First-principles data

## Cu3Se2 [Cm], neutral Cu vacancy (7-fold site), 30-atom cell, Cu-rich
r2SCAN results
remark: doubtful: it includes the strain energy of another functional's geometry
defect formation enthalpy ΔH$_{f}$: 0.41 eV

## Pb$_{2}$SnBr$_{2}$I$_{4}$ [P3m1], neutral vacancy on the iodine sublattice (V$_{\mathrm{I}}$) (site 2 of 4), 36-atom cell, from the pure elements
LDA results
defect formation enthalpy ΔH$_{f}$: 2.81 eV

## WMoSe3Te [P3m1], neutral W-on-Se antisite (site 3 of 3), 24-atom cell, from the pure elements
vdW-DF2 results
remark: doubtful: it includes the strain energy of another functional's geometry
defect formation enthalpy ΔH$_{f}$: 4.58 eV

## TiMoSeTe$_{3}$ [P3m1], neutral antisite molybdenum on the titanium sublattice (Mo$_{\mathrm{Ti}}$), 24-atom cell, from the pure elements
rev-vdW-DF2 results
defect formation enthalpy ΔH$_{f}$: 1.61 eV